First-principles data

Compound; System; Functional; Remark; Binding energy E_b of the aluminum 2p3/2 level with respect to the vacuum level of the surface without adsorbates (calibrated to one measured line) [eV]
clean amorphous Al2O3; "surface Al atom (bonded to 4 O, and to Cl of the adsorbate; 1.0 Å below the adsorbate-free surface's top heavy atom) beside reacted SiCl4 (split into Cl2Si (on O) and 2 × Cl (on Al)), surface coverage 0.90 nm⁻²"; PBEsol ΔSCF on r²SCAN+rVV10 geometries; "its lab check passed, but had no case like this; one small patch, and a learned potential made the glass; its calibration, in a metal, may not carry over; other products may be lower"; 80.47